Simulation summary

H3OBr, sheet by WC => theoretical band gap 6.50 eV
HfO$_{2}$ in #137 by AM05 => theoretical band gap 4.66 eV [measured: HfO2 (phase not stated): band gap = 6.0 eV (gate dielectric)]
VNb$_{2}$CN$_{2}$ in #107 by DFT-PBE => theoretical band gap 0.00 eV
VN in #187, in the unit cell of TaN by BLYP => theoretical band gap 0.00 eV [measured: unstrained VN (NaCl type, Fm-3m): band gap = 0 eV (a metal, no gap)]
GaAlAsSb in #156, +1% strain applied along the [1$\bar{1}$00] axis by DFT (r2SCAN) => theoretical band gap 0.00 eV
Ca4Te3Se in Pm-3m by hybrid DFT (HSE06) => theoretical band gap 2.48 eV
Co$_{2}$NiSn$_{2}$S$_{2}$ in #12, -0.75% isotropic strain within the (001) plane by DFT-PBE => theoretical band gap 0.00 eV
PbSrHf$_{2}$O$_{6}$ in #99 by HSE06@PBE => theoretical band gap 4.49 eV
GaAlN$_{2}$ in #156 by B3LYP => theoretical band gap 4.26 eV
Cs$_{2}$SnBr$_{3}$I$_{3}$ in #160, (11$\bar{2}$0) in-plane biaxial strain of +2%, no out-of-plane cell relaxation by HSE06@PBE => theoretical band gap 1.49 eV [measured: unstrained Cs2SnBr3I3 (cubic, Fm-3m): band gap = 1.43 eV]
ScSbTe$_{3}$, 2D slab by DFT-PBEsol => theoretical band gap 0.36 eV
GaScAl$_{2}$O$_{6}$ in #146, -2.25% isotropic strain within the (0001) plane by GW (G₀W₀@PBE) => theoretical band gap 7.34 eV